First-principles data

delta-UO3, electrons | r2SCAN with spin–orbit coupling (remark: The undoped crystal's own electrons and holes change the coefficient by 10 μV/K or more up to 10¹⁹ per cm³ at 900 K, and the second set's often at heavier doping and lower temperature too. Those values, of which some even have their sign reversed, hang on the gap, and on giving electrons and holes the same relaxation time. r2SCAN usually makes a gap too narrow. HSE06 gives these bands a gap of 2.39 eV) | thermopower at 300 K for a doping level of 1e+18 cm⁻³: -645 uV/K | thermopower at 300 K for a doping level of 1e+19 cm⁻³: -447 uV/K | thermopower at 300 K for a doping level of 1e+20 cm⁻³: -255 uV/K | thermopower at 300 K for a doping level of 1e+21 cm⁻³: -107 uV/K
CaBiO(CO3)F (space group Pcca), holes | r2SCAN with spin–orbit coupling (remark: The holes are so heavy that they may hop rather than move in bands, which the calculation assumes) | thermopower at 300 K for a doping level of 1e+18 cm⁻³: 782 uV/K | thermopower at 300 K for a doping level of 1e+19 cm⁻³: 584 uV/K | thermopower at 300 K for a doping level of 1e+20 cm⁻³: 388 uV/K | thermopower at 300 K for a doping level of 1e+21 cm⁻³: 205 uV/K
CuAlTeS (space group Cc), holes | HSE06 with spin–orbit coupling | thermopower at 300 K for a doping level of 1e+18 cm⁻³: 431 uV/K | thermopower at 300 K for a doping level of 1e+19 cm⁻³: 242 uV/K | thermopower at 300 K for a doping level of 1e+20 cm⁻³: 107 uV/K | thermopower at 300 K for a doping level of 1e+21 cm⁻³: 81 uV/K
DyNiSb (space group F-43m), electrons | r2SCAN with spin–orbit coupling (remark: The undoped crystal's own electrons and holes change the coefficient by 10 μV/K or more up to 10¹⁹ per cm³ at 600 K and up to 10²⁰ at 900 K, and the second set's often at heavier doping and lower temperature too. Those values, of which some even have their sign reversed, hang on the gap, and on giving electrons and holes the same relaxation time. In the DFT code and without spin-orbit coupling, HSE06 gives these bands a gap of 0.45 eV) | thermopower at 300 K for a doping level of 1e+18 cm⁻³: -611 uV/K | thermopower at 300 K for a doping level of 1e+19 cm⁻³: -414 uV/K | thermopower at 300 K for a doping level of 1e+20 cm⁻³: -219 uV/K | thermopower at 300 K for a doping level of 1e+21 cm⁻³: -62 uV/K